* rhombohedral LiSm2FeO6 [No. 148], 57Fe Mössbauer spectrum: r2SCAN meta-GGA (remark: 4f moments left out) Fe isomer shift relative to α-Fe -0.36 mm/s, Mössbauer quadrupole splitting of iron 0.08 mm/s, Fe-site Vzz 0.45 ×10²¹ V/m², ηQ(Fe) 0.16, sphere-integrated spin moment of Fe 2.39 μB
* triclinic FeGe4P4 [No. 1], 57Fe Mössbauer spectrum: r2SCAN meta-GGA Fe isomer shift relative to α-Fe 0.26 mm/s, Mössbauer quadrupole splitting of iron 0.28 mm/s, Fe-site Vzz 1.67 ×10²¹ V/m², ηQ(Fe) 0.24
* triclinic Fe(C4H4N8)(SCN)2·2H2O [No. 2], 57Fe Mössbauer spectrum: r²SCAN+rVV10 Fe isomer shift relative to α-Fe 0.43 mm/s, Mössbauer quadrupole splitting of iron 0.96 mm/s, Fe-site Vzz 5.76 ×10²¹ V/m², ηQ(Fe) 0.14
* monoclinic FePTe [No. 14], 57Fe Mössbauer spectrum: r2SCAN meta-GGA Fe isomer shift relative to α-Fe 0.20 mm/s, Mössbauer quadrupole splitting of iron 0.73 mm/s, Fe-site Vzz 4.02 ×10²¹ V/m², ηQ(Fe) 0.74
* trigonal CsFeInH6 [No. 149], 57Fe Mössbauer spectrum: r2SCAN meta-GGA Fe isomer shift relative to α-Fe 0.06 mm/s, Mössbauer quadrupole splitting of iron 0.08 mm/s, Fe-site Vzz 0.48 ×10²¹ V/m², ηQ(Fe) 0.00
* cubic HfTcFeSb [No. 216], 57Fe Mössbauer spectrum: r2SCAN meta-GGA Fe isomer shift relative to α-Fe 0.54 mm/s, Mössbauer quadrupole splitting of iron 0.00 mm/s
* tetragonal HfZrFe2Ir2Al2 [No. 115], 57Fe Mössbauer spectrum: r2SCAN meta-GGA Fe isomer shift relative to α-Fe 0.34 mm/s, Mössbauer quadrupole splitting of iron 0.04 mm/s, Fe-site Vzz 0.23 ×10²¹ V/m², ηQ(Fe) 0.98
* monoclinic NaFeNbS3 [No. 11], 57Fe Mössbauer spectrum: r2SCAN meta-GGA Fe isomer shift relative to α-Fe 0.45 mm/s, Mössbauer quadrupole splitting of iron -0.38 mm/s, Fe-site Vzz -2.29 ×10²¹ V/m², ηQ(Fe) 0.10, sphere-integrated spin moment of Fe 2.70 μB
* rhombohedral Li4FeH6 [No. 167], 57Fe Mössbauer spectrum: r2SCAN meta-GGA Fe isomer shift relative to α-Fe 0.07 mm/s, Mössbauer quadrupole splitting of iron 0.20 mm/s, Fe-site Vzz 1.19 ×10²¹ V/m², ηQ(Fe) 0.00
* orthorhombic FeTi6N4 [No. 63], 57Fe Mössbauer spectrum: r2SCAN meta-GGA Fe isomer shift relative to α-Fe -0.51 mm/s, Mössbauer quadrupole splitting of iron 1.00 mm/s, Fe-site Vzz 5.40 ×10²¹ V/m², ηQ(Fe) 0.83